Simulation summary

Crystal, Space group, Case, Method, Remark, Result
amorphous Al2O3 between Mo(110) electrodes with 6.2 more O per nm², -, O atom (bonded to 3 Al at 1.74 to 1.92 Å; 3.1 Å from the defect's centre; 3.5 Å into the amorphous Al2O3 from the electrode's outer plane) at interstitial N (1.3 Å outside the electrode's outer plane) in a stack, LAK ΔSCF on r²SCAN geometries, "atoms' shifts narrowly missed their lab check; one small model of the interface; the stack has a lower, rebuilt form; includes a wider rearrangement of the stack", defect-induced shift in the O 1s binding energy of the same atom -0.62 eV
SiO2 layer on the (111) surface of silicon, -, O atom (bonded to 2 Si at 1.62 Å with an angle of 148°; 2.5 Å from the defect's centre; 1.0 Å into the amorphous SiO2 from the interface) at interstitial H (charge +1; 0.7 Å into the Si from the interface) in a stack, r²SCAN ΔSCF on HSE06 geometries, atoms' shifts narrowly missed their lab check; one small model of the interface, defect-induced shift in the O 1s binding energy of the same atom 0.77 eV
low-density amorphous InGaZnO4 (5.53 g/cm³), -, "O atom (neighbours Ga at 1.82 Å (which has 4 O), Ga at 1.86 Å (4 O), Zn at 2.02 Å (4 O); 2.41 Å from the defect) at an O vacancy (charge +2; the missing O was bonded to 3 Ga and 1 Zn; nearest metals Ga at 2.1 Å, Zn at 2.3 Å, Ga at 2.4 Å, Ga at 2.4 Å and Ga at 3.1 Å)", LAK ΔSCF on r²SCAN geometries, "not checked against measurements; a learned potential made the glass; without the cell's charged background, about 0.2 eV higher per unit of positive charge", O 1s binding energy relative to the average for oxygen in the defect-free film 0.95 eV
amorphous In-Zn oxide (In:Zn = 1:2), -, "O atom (of a hydroxyl; neighbours Zn at 1.94 Å (which has 4 O), In at 2.33 Å (4 O), In at 2.47 Å (7 O); H at 0.976 Å; 0.98 Å from the defect) at interstitial H (charge -1; as a hydroxyl; nearest metals Zn at 2.4 Å, Zn at 2.5 Å, In at 2.6 Å, In at 2.6 Å and In at 2.8 Å)", r²SCAN ΔSCF, "a learned potential made the glass; it may ionize in a larger cell; metals trap two of the electrons, and in HSE06 such forms are almost never as stable as charge +1; includes a lasting rearrangement of the glass; without the cell's charged background, about 0.2 eV higher per unit of positive charge", O 1s binding energy relative to the average for oxygen in the defect-free film 0.69 eV
HfZrO4, Pc, "Ga on Hf's site, polar orthorhombic phase, Hf and Zr in alternate (001) planes, charge -1, atom: O with 1 Ga at 2.10 Å, 2 Zr at 2.11 to 2.26 Å and 1 Hf at 2.29 Å, 2.1 Å from the defect", HSE06 ΔSCF on r²SCAN geometries, such values missed their lab check, O 1s core-level shift relative to the same site in the perfect crystal -0.50 eV; ΔEB(O 1s) relative to the perfect-crystal O site average -0.25 eV
bilayer of a-HfO2 on top of a-Al2O3, -, O atom (bonded to 3 Al at 1.75 to 1.99 Å; 1.8 Å into the amorphous Al2O3 from the interface) in a stack, r²SCAN ΔSCF on HSE06 geometries, atoms' shifts narrowly missed their lab check; one small model of the interface; the band offset between the layers probably has the wrong sign, O 1s core-level shift with respect to the mean binding energy in the a-HfO2 interior 0.99 eV
amorphous gallium zinc oxide with an atomic Ga:Zn ratio of 5:1, -, "O atom (of a hydroxyl; neighbours Ga at 1.88 Å (which has 4 O), Ga at 2.00 Å (5 O); H at 0.975 Å; 0.97 Å from the defect) at interstitial H (charge -1; as a hydroxyl; nearest metals Ga at 2.4 Å, Ga at 2.6 Å, Ga at 2.6 Å, Ga at 2.8 Å and Zn at 2.8 Å)", LAK ΔSCF on r²SCAN geometries, "a learned potential made the glass; it may ionize in a larger cell; metals trap two of the electrons, and in HSE06 such forms are almost never as stable as charge +1; includes a lasting rearrangement of the glass; without the cell's charged background, about 0.2 eV higher per unit of positive charge", O 1s binding energy relative to the average for oxygen in the defect-free film 1.69 eV
amorphous In-Ga-Zn oxide (In:Ga:Zn = 10:1:1), -, "O atom (of a hydroxyl; neighbours In at 2.08 Å (which has 5 O), In at 2.20 Å (6 O), In at 2.58 Å (7 O); H at 0.990 Å; 0.99 Å from the defect) at interstitial H (charge -1; as a hydroxyl; nearest metals In at 2.6 Å, In at 2.7 Å, In at 2.7 Å, In at 2.8 Å and In at 2.9 Å)", LAK ΔSCF on r²SCAN geometries, "a learned potential made the glass; it may ionize in a larger cell; metals trap two of the electrons, and in HSE06 such forms are almost never as stable as charge +1; without the cell's charged background, about 0.2 eV higher per unit of positive charge", O 1s binding energy relative to the average for oxygen in the defect-free film 0.53 eV
SiO2 on a 4H-SiC(11-20) substrate, -, O atom (bonded to 2 Si at 1.61 Å with an angle of 144°; 4.6 Å from the defect's centre; 4.7 Å into the amorphous SiO2 from the interface) at an O vacancy (charge 0; 4.0 Å into the amorphous SiO2 from the interface) in a stack, r²SCAN ΔSCF on HSE06 geometries, atoms' shifts narrowly missed their lab check; one small model of the interface, core-level shift (CLS) of O 1s from its mean binding energy inside the pristine (defect-free) amorphous SiO2 -0.12 eV
bare Si(100) in the p(2×2) buckled-dimer reconstruction, -, "O atom (bonded to C, and to Si of the surface; O-C 1.31 Å, O-surface Si 1.83 Å) of intact adsorbed Cr(CO)6, coverage 0.85 per nm²", PBEsol ΔSCF on r²SCAN+rVV10 geometries, "not checked against measurements; less sure, as electrons probably drifted into a level that the hole pulls down", O 1s core-electron binding energy shift (ΔCEBE) relative to O bound to C in an isolated Cr(CO)6 molecule -2.58 eV
amorphous Al2O3 on amorphous SiO2, -, "O atom (bonded to 1 H at 0.98 Å, 1 Si at 1.67 Å and 1 Al at 1.95 Å; bonded to the added H; 1.0 Å into the amorphous Al2O3 from the interface) at an O vacancy with added H (charge +3; 1.9 Å into the amorphous Al2O3 from the interface) in a stack", PBEsol ΔSCF on HSE06 geometries, atoms' shifts narrowly missed their lab check; one small model of the interface; includes a wider rearrangement of the stack; atoms move off their sites; the passivant doesn't stay bonded at the defect, "defect-induced shift in the O 1s binding energy of the same atom 2.81 eV; initial-state O 1s binding energy shift relative to the same atom in the defect-free structure 2.39 eV; O 1s chemical shift due to final-state effects, relative to the same atom in the defect-free system 0.42 eV"
amorphous HfO2 on amorphous In2O3, -, O atom (bonded to 3 Hf at 1.95 to 2.63 Å; 1.7 Å into the amorphous HfO2 from the interface) in a stack, r²SCAN ΔSCF on HSE06 geometries, atoms' shifts narrowly missed their lab check; one small model of the interface; includes this model's interface dipole, O 1s core-level shift with respect to the mean binding energy in the a-In2O3 interior -0.43 eV
monoclinic ZrO2, P21/c, "Sn on Zr's site, charge -2, atom: O with 2 Zr at 1.99 to 2.10 Å and 1 Sn at 2.17 Å, 2.2 Å from the defect", r²SCAN ΔSCF, such values missed their lab check, O 1s core-level shift relative to the same site in the perfect crystal -0.71 eV; ΔEB(O 1s) relative to the perfect-crystal O site average -0.93 eV; initial-state contribution to the O 1s core-level shift relative to the same site in the perfect crystal -0.57 eV; screening contribution to the O 1s binding-energy shift with respect to the corresponding site in the pristine crystal -0.14 eV
amorphous In-Ga-Zn oxide (In:Ga:Zn = 3:1:1), -, "O atom (neighbours Ga at 1.87 Å (which has 5 O), In at 2.18 Å (5 O), In at 2.25 Å (6 O), In at 2.30 Å (5 O)), defect-free, quenched sample 3", LAK ΔSCF on r²SCAN geometries, not checked against measurements; a learned potential made the glass, O 1s binding energy relative to the average for oxygen in the defect-free film 0.37 eV
amorphous 4:2:3 indium-gallium-zinc oxide, -, "O atom (neighbours Zn at 2.00 Å (which has 4 O), Zn at 2.04 Å (4 O), Zn at 2.05 Å (4 O), In at 2.11 Å (4 O)), defect-free, quenched sample 4", r²SCAN ΔSCF, not checked against measurements; a learned potential made the glass, O 1s binding energy relative to the average for oxygen in the defect-free film 0.21 eV
clean (-111)-oriented monoclinic HfO2 surface, -, "O atom (bonded to C, and to Hf of the surface; accepting an H bond from O) of intact adsorbed acetylacetone (enol), coverage 0.76 per nm²", PBEsol ΔSCF on r²SCAN+rVV10 geometries, "not checked against measurements; at best metastable, as a reacted form is lower", ΔEB(O 1s) vs. C-bound O in Hacac(g) -0.60 eV